Calculated properties

Crystal	Symmetry	System	Functional	Result
Sc3AlN4	C2/m	(010) surface, 7.7 Å film	LDA	ionization energy 3.8 eV
CaCoNiAs2	I-4m2	-	PET-OMat-S (machine-learned potential)	formation energy -0.6 eV/atom